DFT results

At the hybrid DFT (HSE06) level, NiCa2F6 (space group P4_2/mnm, no. 136) shows an electronic contribution to the dielectric constant of 2.09, a real part of the refractive index of 1.44, a birefringence δ of 0.029, a reflectivity below the band gap of 0.033 and a high-frequency polarizability α_∞ of 8.07 Å³ per formula unit. According to r2SCAN+U and HSE06, Fe4TmBaO7 (space group P2_1, no. 4) has an electronic contribution to the dielectric constant of 4.40, an ionic part of the relative permittivity of 11.0, a real part of the refractive index of 2.10, a birefringence δ of 0.048, a reflectivity below the band gap of 0.126 and a high-frequency polarizability α_∞ of 22.6 Å³ per formula unit.